Computed values

tetragonal Al₄PdPt (P4/mmm) | r²SCAN+rVV10 | energy of mixing from PdAl2 and PtAl2 in the Fm-3m structure: 2.130 meV/atom